DFT results

* a-InGaZnO4 at a low density of 5.53 g/cm³, In atom (bonded to 5 O at 2.07 to 2.16 Å), defect-free, quenched sample 4: HSE06 on r2SCAN geometries (remark: such values missed their lab check, which had only other elements; a learned potential made the glass) quadrupole coupling C_Q of ¹¹⁵In 274 MHz